[a learned potential, on a structure that it relaxed and DFT didn't] Ir4Zn2GaAl (P4/mmm), partner: Cu(111): Wad on Cu(111) (MLIP energies and geometry, not DFT-relaxed) = 4.32 J m⁻², Wad/W_coh with Cu(111) (MLIP energies and geometry, not DFT-relaxed) = 1.21
[a learned potential, on a structure that it relaxed and DFT didn't] PrNi4Ga (Cmmm), partner: Cu(111): Wad on Cu(111) (MLIP energies and geometry, not DFT-relaxed) = 3.33 J m⁻², Wad/W_coh with Cu(111) (MLIP energies and geometry, not DFT-relaxed) = 0.93
[a learned potential, on a structure that it relaxed and DFT didn't] PrRh4Ga (P6/mmm), partner: Cu(111): Wad on Cu(111) (MLIP energies and geometry, not DFT-relaxed) = 3.59 J m⁻²